## Bi2TiO5 (Cmc21)
G0W0 from r2SCAN, with spin-orbit coupling where it matters, at 300 K results
DOS mass of holes m_dh from G0W0 quasiparticle bands: 2.01 m₀

## Na₃Mn₂SbO₆ (C2/m)
r2SCAN+U results
remark: without scattering by spins
κ_L along a at room temperature (BTE, r2SCAN+U): 6.34 W/mK
r2SCAN+U phonon thermal conductivity in the b direction at room temperature from the Boltzmann transport equation: 6.07 W/mK
c-axis lattice thermal conductivity at room temperature from the Boltzmann transport equation with r2SCAN+U: 4.64 W/mK
largest principal value of the r2SCAN+U BTE lattice thermal conductivity tensor at room temperature: 6.35 W/mK
r2SCAN+U BTE mean phonon thermal conductivity at room temperature neglecting phonon-isotope scattering: 5.65 W/mK

## Li2Pd2Ge (R-3m)
r2SCAN results
ω_p (E ∥ c): 5.18 eV

## NaCa2OsO6 (P21/c)
r2SCANh results
remark: the magnetic order is undecided
largest atom-resolved magnetic moment: 0.42 μB
net magnetization: 0.09 T
energy of the lowest non-ferromagnetic order relative to the ferromagnetic state: 0.0 meV per magnetic atom

## AlHf4N3 (P63/mmc)
anisotropic Eliashberg theory in r2SCAN results
anisotropic Eliashberg T_c (r2SCAN): 0.7 K

## ScCuGa₅ (P4/mmm)
r2SCAN results
ρ_ph(300 K) along the best-conducting direction (r2SCAN): 15.76 uOhm cm

## HfTi₂Ge (Cmcm)
r2SCAN results
average volume per atom: 17.8 A^3/atom

## AcIr2In2 (P4/nmm), (112) surface
r2SCAN+rVV10 results
surface energy σ: 1.30 J m-2

## SiSeS (P2₁/c)
r2SCAN+D4 results
highest directional κ_L at room temperature (r2SCAN+vdW): 6.0 W/mK

## γ-bismuth tungstate
PBEsol results
net spin moment: 0.00 μB per atom

## CaLaN4 (C2)
r2SCAN results
ρ_calc: 4.67 g/cm3
ΔE vs. competing phases: 28 meV per atom
E_coh per atom: 5.01 eV per atom
DOS at the Fermi level: 0.47 per eV per atom

## CuAl₂AsSe₂ (I-4m2)
HSE06 results
calculated minimum direct energy gap: 1.83 eV
ρ_calc: 4.36 g/cm3
ΔE vs. competing phases: 15 meV per atom